When an O atom (neighbours Ga at 1.85 Å (which has 4 O), Ga at 1.87 Å (4 O), Zn at 2.02 Å (4 O)) in amorphous InGaZnO4 of low density (5.53 g/cm³) (defect-free, quenched sample 2, 1 eV broadening, energy scale calibrated to ZnO's measured peak) is calculated with r²SCAN with half a core hole (remark: such values missed their lab check; a learned potential made the glass), the photon energy at which the O K-edge absorption cross section first reaches 0.25 Mb is 532.41 eV, the intensity-weighted mean energy of the O K-edge absorption (528–548 eV) is 538.93 eV, the X-ray absorption peak energy E<sub>p</sub> (O K edge, 1st of 3 peaks) is 535.8 eV, the O K-edge XAS peak position (peak 2 of 3) is 540.0 eV and the photon energy at the 3rd of 3 O K-edge absorption maxima is 543.1 eV.